Simulation summary

Q: What does PBEsol ΔSCF on r²SCAN+rVV10 geometries give for a Mg atom (in C5H5Mg; bonded to 5 C, and to 2 Si of the surface) of the adsorbed product of the step MgCp2 → Mg(C5H5)* + C5H5* on bare Si(100), with buckled dimers (p(2×2)) (coverage 0.85 per nm²) (remark: not checked against measurements; the product may have lower forms)?
A: The core-level Mg 2p3/2 binding-energy shift relative to Mg bonded to 10 C in gaseous MgCp2 is -1.53 eV.

Task: estimate the PBEsol ΔSCF on r²SCAN+rVV10 geometries result for a surface Mg atom (bonded to 5 O, and to F of the adsorbate; 0.3 Å above the adsorbate-free surface's top heavy atom) beside reacted XeF2 (split into Xe (with no bond to the surface) and 2 × F (on Mg)) on clean MgO(100) surface (θ = 0.71 nm⁻²) (remark: its lab check passed, but had no case like this; other products may be lower).
Answer: Mg 2p3/2 BE shift from the substrate signal 0.74 eV

Q: What does PBEsol ΔSCF on r²SCAN+rVV10 geometries give for a Mg atom (bonded to 3 C, and to 3 O of the surface) of intact adsorbed MgCp2 on hydroxylated α-Al2O3(0001) termination with 15.3 μ-OH/nm² (θ = 0.73 nm⁻²) (remark: not checked against measurements; partly dissociated, with a bond stretched by over 18%)?
A: The core-level Mg 2p3/2 binding-energy shift relative to Mg bonded to 10 C in gaseous MgCp2 is -2.86 eV.